Simulation summary

Within PBE+D3(BJ), a sheet of BiSbSeTe2 (Pm) (1 layer) (remark: doubtful) is found to have an EA of 4.38 eV.